Q: What does PBEsol on HSE06 geometries give for an O vacancy (charge 0; 0.9 Å into the Si from the interface; nearest its centre are Si at 1.3 Å, Si at 1.4 Å and O at 2.1 Å) in a stack of atomistic model 2 of SiO2 on the (001) surface of silicon (remark: atoms' shifts narrowly missed their lab check; one small model of the interface)?
A: The initial-state Si 2p binding-energy shift caused by the defect (one atom 3.3 Å from the defect's centre) is 0.11 eV, the initial-state Si 2p binding-energy shift caused by the defect (one atom 3.4 Å from the defect's centre) is 0.08 eV, the initial-state O 1s binding-energy shift caused by the defect (one atom 3.6 Å from the defect's centre) is 0.00 eV, the initial-state Si 2p binding-energy shift caused by the defect (one atom 3.6 Å from the defect's centre) is 0.10 eV, the initial-state Si 2p binding-energy shift caused by the defect (one atom 3.7 Å from the defect's centre) is -0.08 eV and the initial-state O 1s binding-energy shift caused by the defect (one atom 3.8 Å from the defect's centre) is 0.01 eV.

Q: What does RPBE//r2SCAN+rVV10 give for the etch step HF(g) → F (on 1 Hf) + H (on 1 O) (HF splitting its H-F bond, starting over Hf and O) on OH-terminated a-HfO2, 6.7 OH/nm² (surface unit cell of 1.19 nm²) (remark: not checked against measurements; one patch of a glass that a learned potential made)?
A: The adsorption energy before reaction (negative if bound) is -0.55 eV and the reaction energy (from the separated reactants to the product) is -0.32 eV.

Q: What does LAK on r2SCAN geometries give for an O atom (bonded to 2 In and 1 Ga; 2.60 Å from the defect) at an O vacancy holding two H (charge 0; as two H on metals; the missing O was bonded to 3 In and 1 Zn; nearest metals Zn at 1.9 Å, In at 2.2 Å, In at 2.2 Å, In at 2.3 Å and Zn at 3.0 Å) in amorphous InGaZnO4 (remark: such values missed their lab check; a learned potential made the glass)?
A: The quadrupole coupling C_Q of ¹⁷O is 3.46 MHz.

Task: estimate the binary-encounter-Bethe (BEB) theory on Hartree-Fock orbitals with an ωB97M-V threshold result for gaseous SnH3(NEt2) (name: (diethylamido)trihydridotin) (remark: not checked against measurements).
Answer: total electron-impact ionization cross section at 50 eV 17.1 Å², total electron-impact ionization cross section at 70 eV 18.0 Å², total electron-impact ionization cross section at 100 eV 17.3 Å², total electron-impact ionization cross section at 200 eV 13.5 Å², total electron-impact ionization cross section at 500 eV 7.77 Å² and total electron-impact ionization cross section at 1000 eV 4.68 Å²

Q: What does DFT (LDA) give for Zn+V co-substituted rocksalt AlN (cation-site fractions: 4.17% Zn, 2.08% V) (stress-free, Al45Zn2VN48 SQS supercell, one configuration) (remark: not checked against measurements)?
A: The lattice constant a is 4.026 Å.

Q: What does LC-ωPBE give for a Ga dangling bond (backed by three N) near the interface of SiO2 on the polar faces of Al0.25Ga0.75N (0.6 Å into the Al0.25Ga0.75N from interface 1, the metal face, (0001), of Al0.25Ga0.75N against SiO2, total charge 0, reaction: Ga• + HF → Ga-F + H) (remark: one path at one site in one model; the released atom ends up bonded, not free; an end point may not be fully relaxed; more than one step, with one saddle converged; no saddle lies above both ends; not checked against measurements)?
A: The energy of the transition state relative to the neutral dangling bond alone and HF in the gas is -0.46 eV.

Task: estimate the DFT-r2SCAN result for Al-terminated L12 Al3Sc(100) with one adsorbed O atom per cell (134 Å² surface supercell) (remark: not checked against measurements).
Answer: fraction of reflected electrons that keep their in-plane wavevector 0.74 and fraction of electrons reflected into another band 0.19

Q: What does LAK on r2SCAN geometries give for an O atom (bonded to 4 In; 3.38 Å from the defect) at an O vacancy holding two H (charge +2; as one H on metal and a hydroxyl; the missing O was bonded to 2 In and 2 Ga; nearest metals Ga at 2.0 Å, In at 2.2 Å, Ga at 2.2 Å, In at 2.7 Å and Ga at 3.4 Å) in non-crystalline In-Ga oxide of metal composition In:Ga = 3:1 (remark: such values missed their lab check; a learned potential made the glass)?
A: The quadrupole coupling C_Q of ¹⁷O is -1.53 MHz.

Q: What does ωB97M-V//ωB97X-D3(BJ) give for AlClBr⁺ → Br⁺ + AlCl in the gas phase (remark: not checked against measurements)?
A: The dissociation energy at 0 K is 6.21 eV.

Q: What does rev-vdW-DF2 give for Ta(NH2)Cl3 adsorbed on N-terminated ε-TaN(10-11) (remark: some starts fell apart, so it may be short-lived)?
A: The shortest bond from adsorbate Ta to surface N is 2.03 Å, the shortest bond from adsorbate Ta to surface Ta is 2.97 Å, the shortest bond from adsorbate Cl to surface Ta is 2.53 Å, the shortest bond from adsorbate N to surface Ta is 2.17 Å, the longest Ta-Cl bond length within the adsorbate is 2.92 Å and the Ta-N bond length within the adsorbate is 2.15 Å.

Q: What does optB88-vdW//r2SCAN+rVV10 give for the reaction Si-H* + HfCl4 → Si-Cl* + HfHCl3 on β-Si3N4(0001) with Si-H and NH surface densities of 6.0 and 6.0 nm⁻² (1.50 nm² surface unit cell) (remark: r2SCAN+rVV10 missed its lab check on barriers)?
A: The activation barrier (from the adsorbed state) is 1.64 eV and the transition-state energy (relative to the separated reactants) is 0.90 eV.

Task: estimate the scalar-relativistic CCSD(T) result for an isolated system of one neutral oxygen atom and one neutral zirconium atom (pair energy minus the sum of the isolated-atom energies, lowest state found) (remark: not checked against measurements).
Answer: interaction energy (1.4 Å apart) -3.899 eV and interaction energy (1.5 Å apart) -6.302 eV

Q: What does DFT-r2SCAN give for the Si_F defect in rhombohedral aluminium trifluoride?
A: The Bader charge of the Si atom (defect charge +3) is 1.81 e, the Bader charge of the Si atom (defect charge +2) is 1.07 e, the Bader charge of the Si atom (defect charge +1) is 0.34 e, the Bader charge of the Si atom (defect charge 0) is -0.55 e, the Bader charge of the Si atom (defect charge -1) is -1.16 e and the Bader charge of the Si atom (defect charge -2) is -1.88 e.

Task: estimate the r2SCAN+rVV10 result for the reaction aniline → C6H6N* + H* (by C-H scission) on clean C54-TiSi2(001) (1.57 nm² surface unit cell) (remark: this method missed its lab check on barriers; the slab has a lower form).
Answer: transition-state energy (relative to the separated reactants) -0.37 eV

Task: estimate the transition-state theory on r2SCAN+rVV10 result for the reaction AlMe3 → AlMe2* + Me* (AlMe3 = trimethylaluminium) on amorphous Al2O3 film surface with an areal OH density of 7.2/nm² (1.11 nm² slab cell, gas phase at 10 Pa) (remark: this method missed its lab check on sticking probabilities; includes a surface proton's move; one patch of a glass that a learned potential made; other bonds change too; the slab has a lower form; with estimated vibrations).
Answer: log10 of the prefactor of the reaction from the adsorbed state in s⁻¹ (250 °C) 11.9 and log10 of the rate constant of the reaction from the adsorbed state in s⁻¹ (250 °C) 6.3

Task: estimate the vdW-DF2 result for PH3 adsorbed on bare Ni(111) (coverage 1.20 per nm², intact) (remark: at best metastable, as a reacted form is lower in r2SCAN+rVV10).
Answer: shortest bond from adsorbate P to surface Ni 2.20 Å

Q: What does DFT-r2SCAN give for an O atom (neighbours Ga at 1.83 Å (which has 4 O), Ga at 1.86 Å (3 O), Zn at 2.07 Å (4 O); 2.73 Å from the defect) at an O vacancy (charge +1; the missing O was bonded to 3 Ga; nearest metals Ga at 1.6 Å, Ga at 1.9 Å, Ga at 2.2 Å, Zn at 3.4 Å and Ga at 3.5 Å) in non-crystalline Ga-Zn oxide of metal composition Ga:Zn = 2:1 (remark: a learned potential made the glass; this form is never the stable one in HSE06)?
A: The net s spin on the atom (in its PAW sphere) is 0.004 electrons and the net p spin on the atom (in its PAW sphere) is 0.055 electrons.

Task: estimate the harmonic transition-state theory on RPBE//rev-vdW-DF2 result for the reaction H2* → 2 H* on Al/Ni-terminated NiAl(110) precovered with 7.5 Al(CH3) per nm² (0.94 nm² surface supercell) (remark: the layer rearranges into a higher form than its reference, and a lower one may exist; a lower path, on which other bonds change too, may exist; DFT didn't follow the whole path).
Answer: log10 of the forward rate constant in s⁻¹ (200 °C) -6.0, log10 of the forward rate constant in s⁻¹ (300 °C) -3.2, log10 of the forward rate constant in s⁻¹ (400 °C) -1.2, log10 of the backward rate constant in s⁻¹ (300 °C, per site at unit coverages) -0.5 and log10 of the reaction probability per collision from the gas (300 °C, if the layer doesn't block it) -15.5

Task: estimate the PBEsol on HSE06 geometries result for Cr on Si's site in diamond cubic Si [Fd-3m] (charge -1, spin 3/2, about C3v symmetry, nucleus: Si with 4 Si at 2.34 to 2.36 Å, 5.86 Å from the atom with the most spin, mean of 3 alike) (remark: the isotropic part lacks core polarization).
Answer: isotropic ²⁹Si hyperfine coupling a -5.20 MHz and axial ²⁹Si hyperfine coupling b (A∥ = a + 2b) -0.06 MHz

Task: estimate the r2SCAN-D4/SMD//B3LYP-D4 with 12 explicit outer waters result for [AuCl(H2O)] = [AuCl(OH)]⁻ + H⁺ in aqueous solution (remark: the same calculation in ωB97M-V/SMD missed its lab check; the method's mean absolute error on like measurements is 2.6 log units).
Answer: pKa at 25 °C 5.0

Task: estimate the DFT-r2SCAN result for interstitial O2 in amorphous Ga-Zn-O (Ga:Zn = 1:1) (at a void-edge site hosting molecular O2 (S = 1) at q = 0, one O coordinated to Zn at 2.39 Å and the other to no metal) (remark: a learned potential made the glass; not checked against measurements, and a related check on crystals missed; one site in one model).
Answer: effective correlation energy U -0.15 eV

Q: What does transition-state theory with Eckart tunneling on PW6B95-D3(BJ)//ωB97X-D3(BJ) give for the gas-phase abstraction Ni(tmeda)Cl2 + OH → Ni(CH3N(CH3)CH2CHN(CH3)CH3)Cl2 + H2O (tmeda: tetramethylethylenediamine) (remark: not checked against measurements; spin-contaminated)?
A: The log10 of the rate constant in cm³ molecule⁻¹ s⁻¹ (100 °C, high-pressure limit) is -15.7, the log10 of the rate constant in cm³ molecule⁻¹ s⁻¹ (200 °C, high-pressure limit) is -15.3, the log10 of the rate constant in cm³ molecule⁻¹ s⁻¹ (300 °C, high-pressure limit) is -15.0 and the log10 of the rate constant in cm³ molecule⁻¹ s⁻¹ (400 °C, high-pressure limit) is -14.8.

Q: What does HISS give for a vacancy of Si in HfSiO4 [I41/amd] (net spin 2 μB at charge 0 and 1 μB at charge -1) (remark: the same atoms are lower as another defect; from an extrapolated curve; such barriers missed their lab check, and real ones can be far lower)?
A: The classical capture barrier from the configuration-coordinate curves (electron capture at charge 0) is 1.97 eV and the classical capture barrier from the configuration-coordinate curves (hole capture at charge -1) is 0.48 eV.

Task: estimate the scalar-relativistic MP2 result for an isolated pair of neutral Ba and Re atoms (lowest electronic state found, classical scattering by the repulsive part of the potential, by centre-of-mass energy) (remark: not checked against measurements; far from CCSD(T), as second order isn't enough).
Answer: momentum-transfer cross section (at 100 eV) 5.67 Å² and momentum-transfer cross section (at 300 eV) 3.78 Å²